Ti2PdAu (P4/mmm) by r2SCAN => 3d orbital population per Ti atom (occupied states) 2.9, occupied Ti 3d band center relative to the Fermi level -1.71 eV, 4d orbital population per Pd atom (occupied states) 9.2, occupied Pd 4d band center relative to the Fermi level -3.63 eV, 5d orbital population per Au atom (occupied states) 9.5, occupied Au 5d band center relative to the Fermi level -5.55 eV
Zn₅Cu₃Sr₂ (No. 115) by r2SCAN => ε_2^inter(3 eV) 6.8, ε_2^inter(5 eV) 4.0
Ba₇H₁₂I₂ (No. 174) by r2SCAN => average QTAIM atomic volume of Ba 27.6 Å^3, average QTAIM atomic volume of H 13.8 Å^3, average QTAIM atomic volume of I 44.0 Å^3
ZrHfO₄ (No. 109) by r2SCAN => band gap E_g neglecting spin-orbit coupling (r2SCAN) 4.82 eV
ZnHfMg₁₄ (No. 38) by r2SCAN => ΔH_f 0.04 eV per atom
GaRu₄Mn₃ (No. 47), 99Ru Mössbauer effect by r2SCAN => average Mössbauer isomer shift (IS) referenced to ruthenium metal -0.23 mm/s
LiPaMoO4 (C2/m) by r2SCAN+U => E(VB) − E(VB−1) in the spin channel of the valence-band maximum 0.19 eV
Sr₂B₂O₅ (No. 14) by r2SCAN => m_e* 0.51 m0